a-HfO2 slab with 6.7 surface OH per nm², HfCl4 adsorbed on a full inhibitor layer of methanethiol (bound by MeSH + OH* → CH3S* + H2O; 3.3 per nm²), less one molecule per cell,, 1.19 nm² periodic slab model by HSE06-D3(BJ)//r²SCAN+rVV10 (remark: not checked against measurements; one patch of a glass that a learned potential made) -> molecular adsorption energy (negative if bound) -1.87 eV
a-SiO2 slab with 4.1 surface OH per nm², reaction [C4H12NSi]* + Mo(MeCp)(CO)2(NO) → [C4H12NSi]Mo(MeCp)(CO)(NO)* + CO (Mo(MeCp)(CO)2(NO) = dicarbonyl(methylcyclopentadienyl)(nitrosyl)molybdenum) at a full inhibitor layer of bis(dimethylamino)dimethylsilane (bound by SiMe2(NMe2)2 + H* → SiC4H12N* + C2H7N; 2.1 per nm²), at a gas pressure of 10 Pa, in a 1.45 nm² simulation cell by transition-state theory on HSE06-D3(BJ)//r²SCAN+rVV10 (remark: not checked against measurements; an unconfirmed saddle; one patch of a glass that a learned potential made; the slab has a lower form; with estimated vibrations) -> log10 of the net rate per site in s⁻¹, ignoring competing reactions (150 °C) -16.2, log10 of the net rate per site in s⁻¹, ignoring competing reactions (250 °C) -13.4, log10 of the net rate per site in s⁻¹, ignoring competing reactions (350 °C) -11.4
pristine TiN(100), reaction LaCp3 → C15H14La* + H* (by C-H scission, with the H going to the surface's N; LaCp3 = tris(cyclopentadienyl)lanthanum), 1.16 nm² periodic slab model by rev-vdW-DF2//r²SCAN+rVV10 (remark: not checked against measurements) -> reaction energy (from the separated reactants to the adsorbed products) -0.24 eV
bare Ru(0001), reaction Ru(acac)3 → Ru(acac)2* + acac* (Ru(acac)3 = tris(acetylacetonato)ruthenium) at a full inhibitor layer of (dimethylamino)trimethylsilane (bound by SiMe3(NMe2) → SiC5H14N* + ½ H2; 1.9 per nm²), less one molecule per cell,, 1.57 nm² cell, gas at 10 Pa by transition-state theory on rev-vdW-DF2//r²SCAN+rVV10 (remark: not checked against measurements; with estimated vibrations) -> Arrhenius activation energy of the reaction from the adsorbed state (250 °C) 0.50 eV, log10 of the rate constant of the reaction from the adsorbed state in s⁻¹ (250 °C) 8.3, log10 of the reverse rate constant in s⁻¹ (250 °C) -1.3, log10 of the forward rate per site in s⁻¹, ignoring the reverse reaction (250 °C) -2.8
bare W(110), reaction [C4H9S]* + W(CO)6 → [C4H9S]W(CO)5* + CO at a full inhibitor layer of butanethiol (bound by BuSH → C4H9S* + ½ H2; 6.1 per nm²), 1.48 nm² cell by optB88-vdW//r²SCAN+rVV10 (remark: not checked against measurements; a higher saddle may lie on the way; from a constrained structure, not a true saddle; the true top may be higher) -> transition-state energy (relative to the separated reactants) 3.61 eV, activation barrier (from the adsorbed state) 4.05 eV